Compound	Space group	Case	Method	Remark	Result
a-Nb2O5	-	reaction Nb-O + HF → Nb-F + H-O of one molecule with one Nb-O bond, attack at the Nb of one NbO6 unit, 1.9 Å bond taken as typical, leaving O shared by 3 Nb at 106° and 131° to this bond	transition-state theory on r2SCAN+rVV10	not checked against measurements; a learned potential made the glass; other bonds change too; may be several orders of magnitude too high; the search is unsure in glasses with a metal; the attacked bond doesn't fully break; no tunnelling or back reaction	log₁₀ k_eff (effective rate per bond in s⁻¹, equilibrium with 1 bar gas, 25 °C) 2.9
amorphous In-Ga-Zn oxide (In:Ga:Zn = 1:1:2)	-	O atom (bonded to 1 In and 2 Ga; 3.03 Å from the defect) at an O vacancy holding one H (charge +1; as H on metal; the missing O was bonded to 2 Ga and 1 Zn; nearest metals Ga at 1.7 Å, Zn at 2.1 Å, Ga at 2.4 Å, Zn at 3.5 Å and Zn at 3.6 Å)	HSE06 on r2SCAN geometries	such values missed their lab check; a learned potential made the glass	C_Q(¹⁷O) 5.40 MHz
Co	Fm-3m	substitutional-interstitial Cu-O pair (Cu on the Co site), 108-site cell, d_pair = 3.95 Å, 1 host neighbor in common, CN(O–Co) = 6	r2SCAN	not checked against measurements; r2SCAN overstates cobalt's moment	binding energy of the complex (positive if association is favoured) -0.005 eV
the reaction BH2F* → BHF* + H* on Rh(100)	-	-	RPBE//rev-vdW-DF2	not checked against measurements	ΔrE for separately adsorbed species -0.96 eV